| Crystal | Symmetry | System | Functional | Remark | Surface energy γ [J m-2] |
|---|---|---|---|---|---|
| Al$_{2}$Ga$_{2}$GeO$_{8}$ (2 0 $\bar{1}$) surface | C2/m | - | r2SCAN | - | 1.13 |
| Al$_{11}$Sr$_{8}$SbO$_{24}$Se$_{2}$ (1 2 1) surface | P$\bar{4}$ | - | r2SCAN | may be polar | 1.10 |
| Hf4SiN3 | P63/mmc | (10-10) surface | r2SCAN | - | 1.86 |
| Ta3Zn3N | Fd-3m | (110) surface | r2SCAN | - | 2.41 |
| ReNbSi (1 0 1) surface | Ima2 | - | r2SCAN | - | 2.26 |
| BiSn$_{8}$Zn$_{7}$As$_{16}$ (1 0 2) surface | I$\bar{4}$ | - | r2SCAN | - | 0.53 |
| WTiCa$_{2}$O$_{6}$ (1 1 1) surface | P2$_{1}$/c | - | r2SCAN+U+rVV10 | - | 1.53 |
| AgRuS$_{2}$O$_{8}$ (1 0 $\bar{1}$) surface | C2/m | - | r2SCAN | - | 0.46 |
| SbTe (0001) surface | P$\bar{3}$m1 | - | vdW-DF3-opt2 | - | 0.20 |
| Ag$_{4}$TlSe$_{3}$ (1 1 1) surface | P4/mmm | - | r2SCAN | - | 0.30 |
| Al$_{4}$ZnNi (1 1 1) surface | I4$_{1}$/amd | spin polarization neglected | r2SCAN | - | 1.44 |
| thallium indium disulfide-III (10$\bar{1}$0) surface | - | - | r2SCAN+rVV10 | - | 0.49 |